- orthorhombic ordered Sn0.5Si0.5O2 (space group Cmmm), (001)-plane biaxial strain: +1%: PBEsol static relative permittivity 13.1
- tetragonal ReMoS6 (space group P4/m), at 8 GPa: PBEsol density of states within about 0.2 eV of the Fermi energy 0.340 states/eV per atom
- CdZn2O3 (space group Immm): PBEsol average volume per atom 10.9 Å3/atom
- monoclinic C3Si5 (space group Pm): LDA density of states within about 0.2 eV of the Fermi energy 0.139 states/eV per atom
- Hf3ZrO8 (space group P-4m2), +1.6% biaxial strain in the (110) plane: PBEsol (remark: doubtful) hole eff. mass (directional harmonic avg.) 1.149 m0
- VS2 (space group P-3m1): MS2 (remark: doubtful: it includes the strain energy of another functional's geometry) E_form -0.88 eV per atom
- PbSnS2 (space group Cm): HSE06 (remark: doubtful: the step to a band edge, which was taken from another method's bands, may not hold here) theoretical minimum direct band gap 0.387 eV
- η-Cu2In (space group P63/mmc), at 5 GPa: r2SCAN average volume per atom 14.3 Å3/atom
- orthorhombic SnPbO2 (space group Pma2), (001)-plane biaxial strain: -1%: LDA average electron effective mass 0.31 m0
- tetragonal ordered AlP0.5As0.5 (space group P-4m2): PBEsol average volume per atom 21.7 Å3/atom
- NbBiSe4, sheet, uniaxial ΔL/L0 = -1.5% along the in-plane direction orthogonal to a shortest lattice vector: PBE electron work function 5.72 eV
- tetragonal BiNb (space group I4_1md): PET-MAD-S 1.6 (machine-learned potential) (remark: without LO-TO splitting) highest optical phonon frequency at Γ 224 cm-1
- hexagonal hafnium nitride (HfN) (space group P6_3/mmc): PBEsol lowest optical-branch frequency at the BZ center (negative for an imaginary mode) 100.3 cm-1
- YScInN3 (space group Imm2): PBE bulk elastic modulus 167 GPa
- monoclinic ordered Si0.5Ge0.5 (space group Cm), in the SiSn lattice: PBE mean nearest-neighbour (NN) spacing 2.578 Å, Ge-site bond length averaged over the 4 nearest neighbours 2.643 Å
- tetragonal BiBa4Sb (space group I4mm), (001)-plane biaxial strain: -0.8%: PET-MAD-S 1.6 (machine-learned potential) energy relative to the unstrained structure 0.856 meV atom⁻¹, average of the two in-plane principal stresses (tension taken as positive) -0.397 GPa